Crystal; Space group; System; Functional; Remark; Result
cubic MgScRhZn; #216; palladium substitutional on rhodium (PdRh), 1 of 8 replaced; OFR2; -; density of states within about 0.4 eV of the Fermi level 0.588 states/eV per atom
monoclinic Ni8Cu3; #12; neutral copper vacancy (VCu) (next to 2 Cu and 10 Ni), 33-atom supercell; N12; -; "density of states within about 0.4 eV of the Fermi level 1.499 states/eV per atom; spin polarisation near the Fermi level -43.23 %; net spin moment of the cell 10.39 μB; largest spin moment on one atom 0.562 μB"
trigonal Y3Pd2In3; #157; -; HSEsol; -; density of states within about 0.4 eV of the Fermi level 0.490 states/eV per atom
Nb4AuSiC2; P-6m2; N substituting for C, 1 in 8; DFT-PBEsol; -; density of states within about 0.4 eV of the Fermi level 0.499 states/eV per atom
rhombohedral Ni2Cu4Al; #160; cadmium substitutional on copper (CdCu) (site 2 of 4), dopant: Cd, 25%; DFT (LDA); -; "density of states within about 0.4 eV of the Fermi level 0.742 states/eV per atom; spin polarisation near the Fermi level -5.96 %; net spin moment of the cell 0.123 μB; largest spin moment on one atom 0.115 μB"
orthorhombic Ca2CuZn4Si3; #21; antimony substitutional on silicon (SbSi) (4-fold site), 1 of 9 replaced; DFT-r2SCAN; -; density of states within about 0.4 eV of the Fermi level 0.240 states/eV per atom
rocksalt indium arsenide; #225; neutral indium vacancy (VIn), 32-atom supercell; HSE12s; -; density of states within about 0.4 eV of the Fermi level 0.492 states/eV per atom
tetragonal La2Rh3NiAs4; #115; germanium substitutional on arsenic (GeAs) (site 3 of 3), dopant: Ge, 12.5%; DFT-r2SCAN; -; density of states within about 0.4 eV of the Fermi level 0.612 states/eV per atom
Ag3PdZn2Si4; C2; -; HSE12; -; density of states within about 0.4 eV of the Fermi level 0.240 states/eV per atom
hexagonal Hf3RhCoCuAl3; #174; neutral rhodium-on-aluminum antisite defect (RhAl), 27-atom supercell; DFT-HSE06; -; density of states within about 0.4 eV of the Fermi level 0.359 states/eV per atom
hexagonal Au2InSn3; #187; neutral gold vacancy (VAu) (next to 2 Au and 6 Sn), 36-atom supercell; TPSS; -; density of states within about 0.4 eV of the Fermi level 0.460 states/eV per atom
orthorhombic WV2IrO8; #44; -; HSE12s; -; "density of states within about 0.4 eV of the Fermi level 0.000 states/eV per atom; largest spin moment on one atom 1.607 μB"
TaFePt2; P4/mmm; Ni substituting for Fe, 1 in 8; DFT-r2SCAN; doubtful; "density of states within about 0.4 eV of the Fermi level 0.595 states/eV per atom; spin polarisation near the Fermi level 0.54 %; net spin moment of the cell 7.714 μB; largest spin moment on one atom 2.093 μB"
rhombohedral Yb3Pd4; #148; tantalum substitutional on ytterbium (TaYb), 1 of 12 replaced; DFT-PBEsol; -; density of states within about 0.4 eV of the Fermi level 6.108 states/eV per atom
tetragonal MgIn12Sn3; #123; -; DFT (LDA); -; density of states within about 0.4 eV of the Fermi level 0.429 states/eV per atom
orthorhombic ordered Sn0.25Ge0.75; #63; neutral tin vacancy (VSn), 32-atom supercell; DFT-HSE06; -; density of states within about 0.4 eV of the Fermi level 0.120 states/eV per atom
hexagonal CaPtP; #187; silver substitutional on platinum (AgPt), dopant: Ag, 25%; r2SCAN+SOC; -; density of states within about 0.4 eV of the Fermi level 0.333 states/eV per atom
trigonal Ba3YFe2O9; #164; neutral interstitial barium (Ba_i), 30-atom supercell; DFT-HSE06; -; "density of states within about 0.4 eV of the Fermi level 0.009 states/eV per atom; net spin moment of the cell 16 μB; largest spin moment on one atom 3.973 μB"
monoclinic Sn5Ge7; #3; neutral tin vacancy (VSn) (site 4 of 4), 24-atom supercell; DFT (LDA); -; density of states within about 0.4 eV of the Fermi level 0.276 states/eV per atom
triclinic trizinc diantimonide (Zn3Sb2); #2; sulfur substitutional on antimony (SSb) (site 2 of 2), 1 of 12 replaced; DFT-r2SCAN; -; density of states within about 0.4 eV of the Fermi level 0.098 states/eV per atom
rhombohedral MnPt2Al4; #166; neutral interstitial aluminum (Al_i), 28-atom supercell; DFT-r2SCAN; -; "density of states within about 0.4 eV of the Fermi level 0.397 states/eV per atom; spin polarisation near the Fermi level -25.69 %; net spin moment of the cell 14.68 μB; largest spin moment on one atom 3.701 μB"
rhombohedral V3N2; #167; neutral interstitial nitrogen (N_i), 40-atom supercell; AM05; -; density of states within about 0.4 eV of the Fermi level 0.728 states/eV per atom
hexagonal Mg2RuIn; #194; cadmium substitutional on indium (CdIn), 1 of 8 replaced; DFT-r2SCAN; -; density of states within about 0.4 eV of the Fermi level 0.506 states/eV per atom
hexagonal Ti2PtCuAl2; #187; -; DFT-HSE06; -; density of states within about 0.4 eV of the Fermi level 0.562 states/eV per atom